The reaction Si2H6(g) + H* → SiH3* + SiH4(g) (exchange with a surface group; the molecule's Si atom gives one of its own H atoms to the leaving group, and takes the surface's) at a surface Si atom that is rebonded to a step on H-covered Si(001)-2×1 with rebonded SB steps (4.73 nm² cell) was studied in r2SCAN+rVV10, where its formed Si-Si bond length in the final state (FS) equals 2.34 Å and its r(Si-H), bond formed, in the product geometry equals 1.49 Å.